Ag2 Ga1 Se4 Te1 [No. 1]; r²SCAN+rVV10; mean Bader charge on silver atoms: 0.33 e; mean Bader charge on gallium atoms: 1.05 e; mean Bader charge on tellurium atoms: 0.56 e; mean Bader charge on selenium atoms: -0.57 e
Ag4 Au5 Pd2 [No. 12]; r2SCAN; real part of the dielectric function at 633 nm: -9.9; imaginary permittivity ε″ at 633 nm: 11
N2 S1 Sn1 Zr4 [No. 187]; r2SCAN; minimum zirconium–nitrogen bond distance d_min: 2.28 angstrom; minimum zirconium–sulfur bond distance d_min: 2.66 angstrom; minimum zirconium–tin bond distance d_min: 3.07 angstrom
Ba3 Ca1 O9 Ru2 [No. 164]; GW (G₀W₀@r²SCAN); calculated E_g: 1.96 eV